Computed values

[LAK on r²SCAN geometries] amorphous In-Ga-Zn oxide (In:Ga:Zn = 2:1:3), Zn atom (bonded to 4 O at 1.91 to 2.03 Å), defect-free, quenched sample 4 (remark: such values missed their lab check; a learned potential made the glass): quadrupole coupling C_Q of ⁶⁷Zn = 20.2 MHz
[RPBE on rescaled PBEsol geometries] Co (cobalt) (space group No. 194), (10-11)-oriented surface, unreconstructed, terrace cut so that the smaller interplanar distance is outermost (remark: not checked against measurements): work function = 4.6 eV [experiment: Co (phase not stated): work function 5 eV (typical literature value)]
[transition-state theory with Eckart tunneling on r²SCAN-D4//ωB97X-D3(BJ)] gas-phase ligand exchange Ta((CH3)3CN)(N(CH3)2)3 + BCl3 → Ta((CH3)3CN)(N(CH3)2)2Cl + BCl2N(CH3)2 (remark: not checked against measurements; in ωB97M-V at 300 °C it's limited by collisions, so only an upper bound; overstated, as the saddle lies below the reactants): log10 of the rate constant in cm³ molecule⁻¹ s⁻¹ (100 °C, high-pressure limit) = -9.6, log10 of the rate constant in cm³ molecule⁻¹ s⁻¹ (200 °C, high-pressure limit) = -9.6, log10 of the rate constant in cm³ molecule⁻¹ s⁻¹ (300 °C, high-pressure limit) = -9.5, log10 of the rate constant in cm³ molecule⁻¹ s⁻¹ (400 °C, high-pressure limit) = -9.5
[r²SCAN+rVV10] β-Si3N4(0001) with 6.0 NH2 and 6.0 NH per nm², reaction N-SiH2(NHtBu)* + NH2 → N-SiH(NH2)(NHtBu)* + H (ligand's substitution by a radical; following N-H* + SiH2(NHtBu)2 → N-SiH2(NHtBu)* + tBuNH2; the grafted Si is bonded to one NH of the surface), 1.50 nm² cell: zero-point correction to the reaction energy (from the separated reactants to the separated products) = -0.01 eV
[binary-encounter-Bethe (BEB) theory on G0W0 levels//ωB97X-D3(BJ)] gaseous BMeCl, name: chloro(methyl)boron (remark: not checked against measurements): total electron-impact ionization cross section at 70 eV = 8.60 Å², total electron-impact ionization cross section at 100 eV = 8.22 Å², total electron-impact ionization cross section at 200 eV = 6.33 Å², total electron-impact ionization cross section at 500 eV = 3.62 Å², total electron-impact ionization cross section at 1000 eV = 2.17 Å²
[a mean-field microkinetic model on r²SCAN+rVV10//rev-vdW-DF2 (worse than guessing on published processes)] TiSi2 grown by thermal ALD on Si-terminated C49 TiSi2(021) (lattice axes ordered a < c < b) with the pulse sequence Ti(C6H6)2 → Si2Cl6 → H2, doses: 10 Pa for 2 s then 100 Pa for 10 s then 100 Pa for 10 s, with 5 s purges (remark: this model missed its lab check; growth from the precursor alone may be false; the model has no sink for the precursor's carbon, so any that stays limits growth; no growth of TiSi2, with solid SiC favoured; that may be false, as this functional puts deposition too far uphill; the lack of growth may be false, as a ligand can't leave in the model): net Si growth per cycle (100 °C) = 0.00 atoms/nm², net Ti growth per cycle (100 °C) = 0.00 atoms/nm², net Si growth per cycle (300 °C) = 0.00 atoms/nm², net Ti growth per cycle (300 °C) = 0.00 atoms/nm²
[dielectric-dependent r²SCAN hybrid on r²SCAN geometries] GaP (gallium phosphide) (space group No. 216), In on Ga's site at the Ga core of the Lomer edge dislocation, Burgers vector 1/2⟨110⟩, line along ⟨110⟩, glide plane (001), core structure: 5/7 ring, one defect per 15.4 Å of line (remark: the same calculation in r2SCAN missed its lab check in Si; the crystal between the cell's cores is strongly sheared): binding energy to the dislocation (positive if they attract, charge 0) = 0.53 eV
[r²SCAN+rVV10] zero-bias MIM junction of FE HfO2(111) (Pca2_1) with Ru(0001) on both sides, 6 cation planes thick, hcp Ru strained to fit the film, abrupt single-domain model, polarization counted from cubic fluorite, polarized from bottom to top, with one O vacancy just under cation plane 2 from the bottom (by its place in the cubic fluorite), on a site that is threefold in the bulk, one per 45 Å², neutral cell (remark: not checked against measurements; includes a local reversal of the film's polarization; the defect may be spread over several sites; includes a slide or shear of the stack): vacancy formation energy (relative to O2 at 0 K, uncorrected) = 5.37 eV
[r²SCAN molecular dynamics] F-bearing amorphous HfO2, rearranged, recoil ejection of O from the surface, outward normal impulse on the oxygen atom, bound to the surface via 3 hafnium neighbors and recessed 3.15 Å from the highest atom, 1.19 nm² simulation cell at 0 K (remark: not checked against measurements; a learned potential made the glass): threshold recoil energy = 10.5 eV, ratio of the threshold recoil energy to the frozen-atom removal energy = 1.09
[r²SCAN+rVV10] non-polar orthorhombic (Pbcn) HfO2 with S on 1.56% of the anion sites, relaxed lattice, Hf32O63S simulation cell (remark: not checked against measurements): shortest edge of the pseudocubic cell = 4.922 Å, middle edge of the pseudocubic cell = 5.215 Å, longest edge of the pseudocubic cell = 5.722 Å
[HSE06] substitutional Ga on the As site near the interface of In0.5Ga0.5As grown pseudomorphically on InP(001), at a depth of 6.7 Å in the In0.5Ga0.5As from interface 1, with 2 Ga + 2 In as nearest neighbors (remark: one site in one model; this method missed its lab check): isotropic Ga-69 hyperfine coupling of the atom with the most spin (charge state -1) = -6.2 MHz
[r²SCAN + T-matrix and Boltzmann transport] w-aluminum nitride, Cr_Al center, 1 × 10^20 defects per cm^3, each with charge -1 and 4 unpaired electrons, no phonon scattering by free carriers (remark: this method missed its lab check on dopants that give free carriers; the defect's scattering is probably a little low; leaves out scattering by the defect's spin or reorientation): mean phonon-defect scattering rate from the force-constant change alone (2 THz) = 1.5 ns⁻¹, mean phonon-defect scattering rate from the force-constant change alone (3 THz) = 14 ns⁻¹, mean phonon-defect scattering rate from the force-constant change alone (4 THz) = 190 ns⁻¹, mean phonon-defect scattering rate from the force-constant change alone (6 THz) = 110 ns⁻¹, mean phonon-defect scattering rate from the force-constant change alone (8 THz) = 92 ns⁻¹, mean phonon-defect scattering rate from the force-constant change alone (12 THz) = 89 ns⁻¹
[RPBE//rev-vdW-DF2] Cl atom transfer from adsorbed SiClI2 to the Si-terminated Mo5Si3(110) surface, leaving SiI2*: activation barrier from the adsorbed reactant = 0.05 eV
[r2SCAN] non-crystalline In–Ga–Zn oxide with [In]:[Ga]:[Zn] = 2:3:1, Ga atom (bonded to 5 O; 3.90 Å from the defect) at interstitial H (charge -1; as H on metal; nearest metals Ga at 1.6 Å, Ga at 2.3 Å, Ga at 2.5 Å, Ga at 2.7 Å and Ga at 3.0 Å) (remark: not checked against measurements; a learned potential made the glass; usually not the lowest form at this charge; without the cell's charged background, about 0.2 eV higher per unit of positive charge; with the core hole its sign may differ): initial-state Ga 1s binding-energy shift (relative to its element's mean in the defect-free film) = 0.13 eV, initial-state Ga 1s binding-energy shift (relative to the same atom without the defect) = -0.01 eV
[optB88-vdW//rev-vdW-DF2] *Al(CH3)F2 → *Al(CH3)F + *F over Pt(111) (remark: this method puts whole depositions too far uphill; a bond is so stretched that an adsorbate may be little more than its pieces): reaction energy (each species adsorbed separately) = 1.54 eV
[rev-vdW-DF2] dimerized Ge(100)-(2×1) slab with one Ge–SH and one Ge–H bond per dimer (all Ge–SH on the same side of the row), band of the rock of CH3 bonded to N (mixed with the antisymmetric N-C stretch of CH3 bonded to N; the 3rd highest in wavenumber of 3 such; 6 modes per cell) at the reacting site after the step S-H* + Hf(NMe2)4 → S-Hf(NMe2)3* + HNMe2, lateral cell size 1.3 nm² (remark: the product may have lower forms): harmonic wavenumber (intensity-weighted mean) = 1051 cm-1
[r²SCAN with half a core hole] non-crystalline In–Ga–Zn oxide with [In]:[Ga]:[Zn] = 1:4:1, O atom (neighbours Ga at 1.80 Å (which has 4 O), Zn at 1.94 Å (4 O), In at 2.09 Å (5 O)), pristine, quenched model 5, 1 eV broadening, energies calibrated against the measured ZnO peak (remark: not checked against measurements; a learned potential made the glass): peak cross-section of the O K-edge absorption (1st of 2 peaks) = 1.08 Mb, peak cross-section of the O K-edge absorption (2nd of 2 peaks) = 0.94 Mb
[HSE06 on r²SCAN+rVV10 geometries] monoclinic (P21/c) Hf0.5Zr0.5O2 with La on 3.12% of cation sites and F on 1.56% of anion sites, 0 GPa, Zr16Hf15LaO63F quasirandom supercell, single configuration (remark: not checked against measurements): energy relative to the polar Pca21 phase = -57.3 meV per formula unit
[PBEsol] hydroxylated α-Al2O3(0001) surface with 15.3 bridging OH groups per nm², band of the skeletal bend at C bonded to O and Ru (mixed with the skeletal bend at C bonded to three C and Ru; skeletal bend at Ru bonded to six C and O; the 3rd highest in wavenumber of 3 such; one mode per cell) at the reacting site after the step Ru(dmbd)(CO)3 → Ru(dmbd)(CO)2* + CO (dmbd = 2,3-dimethylbutadiene), lateral cell size 1.4 nm² (remark: not checked against measurements; the product may have lower forms; less sure, as it couples to atoms that were held): infrared intensity (per cell, field normal to the surface) = 0.0 km/mol
[ωB97M-V/SMD//B3LYP-D4 with 12 explicit outer waters] [AsO2(C2O4)(OH)]²⁻ in aqueous solution, tetrahedral, singlet, ligand bound by 1 carboxyl O; ligand, in any protonation state: oxalate: total intrinsic atomic orbital charge on the outer waters = -0.51 e
[HSE06 on r²SCAN geometries] amorphous In-Ga-Zn oxide (In:Ga:Zn = 1:1:4), O atom (bonded to 1 In and 3 Zn; 2.22 Å from the defect) at an O vacancy (charge +2; the missing O was bonded to 1 In, 1 Ga and 2 Zn; nearest metals Zn at 2.1 Å, Zn at 2.3 Å, Ga at 2.3 Å, In at 2.6 Å and Ga at 2.9 Å) (remark: such values missed their lab check; a learned potential made the glass): quadrupole coupling C_Q of ¹⁷O = -2.69 MHz
[HSE06 on r²SCAN geometries] amorphous In-Zn-O with In:Zn = 1:1, O atom (bonded to 3 In and 1 Zn; 2.71 Å from the defect) at an O vacancy holding two H (charge +2; as one H on metal and a hydroxyl; the missing O was bonded to 3 In; nearest metals In at 1.9 Å, In at 2.3 Å, In at 2.7 Å, Zn at 3.3 Å and Zn at 3.4 Å) (remark: such values missed their lab check; a learned potential made the glass; includes a lasting rearrangement of the glass): quadrupole coupling C_Q of ¹⁷O = -2.38 MHz
[PBEsol on r²SCAN geometries] an extra Fe atom in hydrogenated amorphous silicon carbonitride (SiCN:H) with 39% H, mean over cells' lowest sites (remark: not checked against measurements; the glass is a bond-switching model; charge or spin leaves the guest in some cells; an electronic state is unsure; inside a band): transition level above valence band (+3/+2) = -1.15 eV
[a mean-field microkinetic model on rev-vdW-DF2 (worse than guessing on published processes)] thermal ALD of NiAl on Al-terminated NiAl(100) from Ni(CH2CHCH2)Cp, then Al(N(CH3)2)3, then H2, doses: 10 Pa for 2 s then 100 Pa for 10 s then 100 Pa for 10 s, with 5 s purges (remark: this model missed its lab check; growth from the precursor alone may be false; the precursor already loosens a ligand as it lands; the model has no sink for the precursor's carbon, so any that stays limits growth; by-products leave only because the model's crowding weakens their binding; growth, with solid C favoured; the co-reactant alone keeps depositing its own metal): net Al growth per cycle (400 °C) = 1.6 atoms/nm², net Ni growth per cycle (400 °C) = 1.6 atoms/nm²
[PBE0-D3(BJ) on r²SCAN+rVV10 geometries] a-TeO2, reaction Te-O + HF → Te-F + H-O of one molecule with one Te-O bond, reaction at the bond whose TS lies lowest of those examined (remark: barely checked against measurements; a learned potential made the glass; probably about 0.2 eV too low, to judge by coupled cluster on molecules; the molecule may have easier ways to react): activation barrier (from the molecule's lowest state beside the bond) = 0.61 eV
[r²SCAN-D4//ωB97X-D3(BJ)] gaseous SnCl4(PH3), name: tetrachloro(phosphine)tin (remark: not checked against measurements): adiabatic electron affinity (the anion is in loosely held pieces) = 2.59 eV, anion vertical detachment energy (the anion is in loosely held pieces) = 3.65 eV
[r²SCAN+rVV10] tetragonal (P42/nmc) Hf0.5Zr0.5O2:Y,H with Y at a cation-site fraction of 6.25% and H at an anion-site fraction of 3.12%, 0 GPa, Hf15Zr15Y2O62H2 quasirandom supercell, single configuration: density = 8.095 g/cm³, effective polar phonon frequency = 187 cm-1
[r2SCAN] zinc-blende GaAs (space group F-43m), Zn on Ga's site next to a vacancy of Ga, net spin 0 μB at charge -2 and 1 μB at charge -3 (remark: the same atoms are lower as another defect; the spin is unsure; the pair isn't bound at some charges; such barriers missed their lab check, and real ones can be far lower): classical capture barrier from the configuration-coordinate curves (electron capture at charge -2) = 0.50 eV, Marcus capture barrier (electron capture at charge -2) = 0.91 eV
[optB88-vdW//rev-vdW-DF2] HCOOH* decomposition to COOH* + H* over Ir(111) in the presence of coadsorbed ethylcyclopentadienyl (EtCp) at 1.2 nm⁻², simulation cell of 1.61 nm² in the surface plane (remark: not checked against measurements): reaction energy (each species adsorbed separately) = -0.63 eV
[r²SCAN with semicore states] amorphous In-Ga-O with In:Ga = 1:1, O atom (bonded to 3 In at 2.05 to 2.12 Å), non-defective cell, melt-quench realization 5 (remark: such values missed their lab check; a learned potential made the glass): quadrupole coupling C_Q of ¹⁷O = 4.54 MHz
[HSE06] HfSiO4 (hafnium silicate) (space group No. 141), La_Hf–Y_Hf pair, lowest-energy configuration for each charge state (remark: the supercell may bias an open shell's anisotropy; not checked against measurements): slope of the formation energy with tensile biaxial strain in the (001) plane (charge +1, Fermi level at the valence band top) = -466 meV/%, slope of the formation energy with tensile strain under uniaxial stress along [100] (charge +1, Fermi level at the valence band top, minimum over orientations) = -243 meV/%, slope of the formation energy with tensile strain under uniaxial stress along [100] (charge +1, Fermi level at the valence band top, maximum over orientations) = -201 meV/%
[r2SCAN] amorphous Ga-Zn oxide (Ga:Zn = 1:1), Zn atom (bonded to 4 O; to 5 O without the defect; 2.04 Å from the defect) at an O vacancy (charge +2; the missing O was bonded to 2 Ga and 1 Zn; nearest metals Ga at 1.9 Å, Zn at 2.0 Å, Ga at 2.7 Å, Ga at 3.3 Å and Zn at 3.4 Å) (remark: not checked against measurements; a learned potential made the glass; without the cell's charged background, about 0.2 eV higher per unit of positive charge; with the core hole its sign may differ): initial-state Zn 1s binding-energy shift (relative to its element's mean in the defect-free film) = 0.54 eV, initial-state Zn 1s binding-energy shift (relative to the same atom without the defect) = 0.73 eV